DFT results

monoclinic (P21/c) Hf0.5Zr0.5O2 where Nb occupies 6.25% of the cation sites and N occupies 3.12% of the anion sites (stress-free, one quasi-random Hf15Zr15Nb2O62N2 cell) was studied in r2SCAN+rVV10, where its mean Bader charge of Nb equals 2.78 e, its mean Bader charge of Hf equals 2.72 e, its mean Bader charge of Zr equals 2.68 e, its mean Bader charge of O equals -1.34 e and its mean Bader charge of N equals -1.61 e.
Within transition-state theory on HSE06-D3(BJ)//r2SCAN+rVV10, the reaction O-H* + HfCl4 → O-HfCl3* + HCl at a full inhibitor layer of aniline (bound by aniline + OH* → C6H6N* + H2O; 4.2 per nm²) on amorphous HfO2 with 6.7×10¹⁴ OH/cm² (1.19 nm² cell, gas at 10 Pa) (remark: not checked against measurements; one patch of a glass that a learned potential made; with estimated vibrations) is found to have a log10 of the net rate per site in s⁻¹, ignoring competing reactions (150 °C) of -7.5, a log10 of the net rate per site in s⁻¹, ignoring competing reactions (250 °C) of -6.5 and a log10 of the net rate per site in s⁻¹, ignoring competing reactions (350 °C) of -5.8.
Within DD-PBE0, O_i in amorphous Ga2O3 (at a site where it rests at charge 0 as a peroxide ion, with O bonded to Ga at 2.07 Å, Ga at 2.08 Å, and O bonded to Ga at 1.92 Å, Ga at 1.96 Å) (remark: a learned potential made the glass; not checked against measurements, and a related check on crystals missed; one site in one model) is found to have a transition level below conduction band (0/-2) of 2.06 eV and a transition level above valence band (0/-2) of 2.67 eV.
Within LAK on r2SCAN geometries, a Ga atom (bonded to 4 O; 3.23 Å from the defect) at interstitial H (charge -1; as H on metal; nearest metals Zn at 1.6 Å, In at 1.9 Å, Zn at 2.9 Å, In at 3.1 Å and Ga at 3.2 Å) in a-InGaZnO4 model prepared by cooling at 270 K/ps (remark: such values missed their lab check; a learned potential made the glass; usually not the lowest form at this charge) is found to have a quadrupole coupling C_Q of ⁷¹Ga of 18.1 MHz.